We ran HISS on the (100) surface of Cd$_2$MgS$_2$Se (No. 44) (film 4.1 angstroms in thickness) and found that its calculated band gap is 3.75 eV.
When the (100) surface of FeRu$_3$Sc$_4$ (No. 139) (film 8.9 angstroms in thickness) is calculated with PBEsol, the net moment is 0.33 μB per atom.
We ran HSE06 on Ag$_3$Ca$_4$PdZn$_2$ (No. 5) and found that its calculated band gap is 0.00 eV.
We ran r²SCAN+rVV10 on the (10-10) surface of FeAl6Ge2 (P-62m) (17.5 Å film) and found that its calculated band gap is 0.00 eV.
When a neutral P vacancy in BaAlP2O8 (P-3m1) (36-atom cell, from the pure elements) is calculated with PBEsol (remark: doubtful: the cell isn't fully relaxed), the defect formation energy is 14.19 eV.
We ran rVV10 on a 2D slab of HfS$_2$Se$_2$Ti (No. 6) (1 layer thick) and found that its energy of formation is -1.27 eV per atom.
We ran SevenNet-0 (machine-learned potential) on the (001) surface of HfTi4N4 (I4/m) (4.2 Å film) and found that its surface energy is 1.43 J/m².
When Co2 Cu1 Nb1 Ta2 (I4/mmm, tetragonal) is calculated with r2SCAN, the energy of formation is 0.05 eV per atom.
When the (11-20) surface of HgZn3S4 (P3m1) (7.7 Å film) is calculated with HSE06, the mean distance to the nearest neighbour is 2.313 Å, the distance between the film's outermost nuclei is 6.765 Å and the shortest distance between two atoms is 2.253 Å.
When Na2AgPO4 (I-42m) is calculated with r2SCAN, the volume is 13.5 Å³ per atom.
When Ti replacing Y (TiY) (site 1 of 3) in I$_{10}$NiY$_6$ (No. 2) (1-in-12 replacement) is calculated with HSE06 (remark: doubtful: it includes the strain energy of another functional's geometry), the substitution energy is 1.63 eV.
When a slab cut parallel to the (100) plane of Cu$_5$NiPt$_4$ (thickness t ≈ 13 Å (ordered-cell indices)) is calculated with MS-B86bl, the net moment is 0.16 μB per atom.
When MnRh5In4 (P4/mmm) is calculated with PBEsol, the calculated band gap is 0.00 eV.
When AlGa$_5$In$_2$P$_6$Sb$_2$ (No. 6) is calculated with r2SCAN, the volume is 23.7 Å³ per atom.
We ran SG4 on As replacing S (AsS) (site 3 of 4) in Pb$_7$S$_8$Sn (No. 123) (1-in-16 replacement) (remark: doubtful) and found that its substitution energy is 1.46 eV.
When a neutral Sc vacancy (site 1 of 2) in Sc3HfZn4 (P4/mmm) (32-atom cell) is calculated with PBEsol, the density of states within about 0.4 eV of the Fermi level is 0.845 states/eV per atom.